Simulation summary

| Formula | Space group | Case | Theory | Remark | γ_surf [J m⁻²] |
|---|---|---|---|---|---|
| AgCuGa₄ | #123 | (101) facet, 3.4-Å-thick slab | MACE-MPA-0 (machine-learned potential) | - | 0.54 |
| Ba₂Cd | #139 | (110) facet, 11.9-Å-thick slab | MACE-MPA-0 (machine-learned potential) | - | 0.32 |
| TiPdP | Pnma | (001) surface, 14.6 Å film | PBEsol | - | 1.93 |
| NbCuAl | #107 | (100) facet, 8.6-Å-thick slab | r2SCAN | - | 2.29 |
| La₃N₂S | #164 | (112̄0) facet, 7.6-Å-thick slab | PBEsol | - | 1.11 |
| Y₂Ni₂Sn | #71 | (010) facet, 11.1-Å-thick slab | LDA | doubtful: it includes the strain energy of another functional's geometry | 1.46 |
| SrCuO₆I | #149 | (112̄0) facet, 5.1-Å-thick slab | HISS | doubtful: it includes the strain energy of another functional's geometry | 1.09 |
| RuPt | #123 | (110) facet, 5.7-Å-thick slab | r2SCAN+rVV10 | doubtful: it includes the strain energy of another functional's geometry | 2.95 |